Within band alignment (HSE06, as a correction to r2SCAN+rVV10), the (100) facet of monoclinic RbNbSBr4 (space group #5) is found to have a HSE06 minimum band offset relative to rutile TiO2 of -0.80 eV, a HSE06 hole injection barrier from rutile TiO2 of -0.80 eV and a HSE06 conduction band offset at the most stable surface relative to rutile TiO2 of -0.01 eV.
Within band alignment (HSE06, as a correction to r2SCAN+rVV10), the (10-1) facet of monoclinic Bi2O2(SO4) (space group #15) (remark: about 0.9 eV more on a face of like energy) is found to have a HSE06 minimum band offset relative to rutile TiO2 of -1.83 eV and a HSE06 hole injection barrier from rutile TiO2 of -1.83 eV.